[HSE06 (relaxed in HSE06)] O2 molecule at an interstitial site in amorphous InGaZnO with an In:Ga:Zn ratio of 5:1:3, cavity-adjacent position occupied in the 0 charge state by spin-triplet O2, both O atoms uncoordinated by metal (remark: a learned potential made the glass; not checked against measurements, and a related check on crystals missed; one site in one model; includes a lasting rearrangement of the glass): defect correlation energy U_eff = 0.51 eV
[TASK] Si vacancy near the interface of SiO2 on 4H-SiC(11-20), site coordinated to 4 C in the 4H-SiC layer, at a distance of 6.8 Å from interface 2 (remark: one site in one model; the same calculation in HSE06 missed its lab check): spacing of the (q/q−1) and (q+1/q) charge transition levels, U_eff = ε(q/q−1) − ε(q+1/q), at q = -2 = 0.41 eV, spacing of the (q/q−1) and (q+1/q) charge transition levels, U_eff = ε(q/q−1) − ε(q+1/q), at q = -3 = 0.50 eV
[HISS] N_O in amorphous In-Ga-Zn-O (In:Ga:Zn = 2:1:1), O site, d(O–Zn) = 1.99, 2.02 Å and d(O–In) = 2.15, 2.17 Å in the pristine structure (remark: a learned potential made the glass; not checked against measurements, and a related check on crystals missed; a single hole may be bound too weakly; one site in one model): defect correlation energy U_eff = 0.76 eV
[HSE06 (relaxed in HSE06)] N on O's site in amorphous In-Zn oxide (In:Zn = 2:1), at an O site originally bonded to In at 2.05 Å, In at 2.10 Å, In at 2.20 Å, In at 2.34 Å (remark: a learned potential made the glass; not checked against measurements, and a related check on crystals missed; one site in one model): defect correlation energy U_eff = -0.40 eV
[r²SCAN] an interstitial O2 molecule in amorphous In-Ga-Zn oxide (In:Ga:Zn = 1:3:6), at a site beside a void where it rests at charge 0 as a triplet O2 molecule, with O bonded to no metal, and O bonded to no metal (remark: a learned potential made the glass; not checked against measurements, and a related check on crystals missed; one site in one model; includes a lasting rearrangement of the glass): defect correlation energy U_eff = 0.19 eV
[HSE] Si DB with Si_2O backbonding near the interface of ZrO2/SiO2/Si(001), 0.6 Å below the upper SiO2/Si(001) interface (interface 1), in the Si (remark: one site in one model; this method failed its lab check): spacing of the (q/q−1) and (q+1/q) charge transition levels, U_eff = ε(q/q−1) − ε(q+1/q), at q = 0 = 0.94 eV
[DD-PBE0] interstitial O in amorphous In-Ga-Zn oxide (In:Ga:Zn = 2:1:3), at a site where it rests at charge 0 as a peroxide ion, with O bonded to Ga at 1.91 Å, In at 2.38 Å, and O bonded to Zn at 2.01 Å, Zn at 2.02 Å, Zn at 2.15 Å (remark: a learned potential made the glass; not checked against measurements, and a related check on crystals missed; a single hole may be bound too weakly; one site in one model; includes a lasting rearrangement of the glass): defect correlation energy U_eff = -1.28 eV
[r²SCAN] O2 interstitial in amorphous In-Zn oxide with a cation ratio of In:Zn = 1:1, at a site beside a void where it rests at charge 0 as a triplet O2 molecule, with O bonded to In at 2.39 Å, and O bonded to In at 2.64 Å (remark: a learned potential made the glass; not checked against measurements, and a related check on crystals missed; one site in one model): defect correlation energy U_eff = 0.29 eV
[DD-PBE0] amorphous indium zinc oxide (5:1 In:Zn) with one O replaced by N, on a fourfold-coordinated O site with In neighbors at 2.08, 2.13, 2.17 and 2.27 Å in the defect-free host (remark: a learned potential made the glass; not checked against measurements, and a related check on crystals missed; a single hole may be bound too weakly; one site in one model): defect correlation energy U_eff = -0.38 eV
[HSE06 (relaxed in HSE06)] O2 interstitial in amorphous Ga-Zn oxide with a cation ratio of Ga:Zn = 2:1, cavity-adjacent position occupied in the 0 charge state by spin-triplet O2, both O atoms uncoordinated by metal (remark: a learned potential made the glass; not checked against measurements, and a related check on crystals missed; one site in one model): defect correlation energy U_eff = -0.17 eV
[HISS] self-trapped holes (a peroxide at charge +2) in amorphous In-Ga oxide (In:Ga = 3:1), on atoms within a few Å of an O site at the top of the valence band, originally bonded to In at 2.05 Å, In at 2.14 Å, In at 2.19 Å (remark: a learned potential made the glass; not checked against measurements, and a related check on crystals missed; a single hole may be bound too weakly; one site in one model; a lower form of another sort isn't counted): defect correlation energy U_eff = -1.71 eV
[HISS] amorphous indium gallium oxide (1:2 In:Ga) with one O replaced by N, O site originally coordinated by three Ga at 1.90, 1.90 and 1.97 Å and one In at 2.54 Å (remark: a learned potential made the glass; not checked against measurements, and a related check on crystals missed; a single hole may be bound too weakly; one site in one model): defect correlation energy U_eff = -0.77 eV
[TASK] V_O near the a-Al2O3/a-SiO2 interface, site with 1 Al and 1 Si neighbors in amorphous SiO2, 1.4 Å away from interface 2 (remark: one site in one model; not converged with the cell's size; the same calculation in HSE06 missed its lab check): spacing of the (q/q−1) and (q+1/q) charge transition levels, U_eff = ε(q/q−1) − ε(q+1/q), at q = +1 = -0.51 eV
[HSE06 (relaxed in HSE06)] O interstitial in 2:3:1 (In:Ga:Zn) amorphous In-Ga-Zn oxide, at a site where it rests at charge 0 as a peroxide ion, with O bonded to Ga at 2.11 Å, In at 2.20 Å, In at 2.54 Å, and O bonded to Ga at 2.16 Å, In at 2.17 Å, In at 2.48 Å (remark: a learned potential made the glass; not checked against measurements, and a related check on crystals missed; one site in one model; includes a lasting rearrangement of the glass; a lower form of another sort isn't counted): defect correlation energy U_eff = -0.96 eV
[DD-PBE0] O interstitial in 1:2:1 (In:Ga:Zn) amorphous In-Ga-Zn oxide, site relaxing to an O–O peroxide dimer in the 0 charge state, with neighbors Ga at 1.87 Å and Zn at 2.22 Å on one end, Zn at 1.96 Å and In at 2.15 Å on the other (remark: a learned potential made the glass; not checked against measurements, and a related check on crystals missed; a single hole may be bound too weakly; one site in one model): defect correlation energy U_eff = -1.44 eV
[HSE] amorphous Ga2O3 containing one interstitial O2 molecule, cavity-adjacent position occupied in the 0 charge state by spin-triplet O2, both O atoms uncoordinated by metal (remark: a learned potential made the glass; not checked against measurements, and a related check on crystals missed; one site in one model): defect correlation energy U_eff = -0.63 eV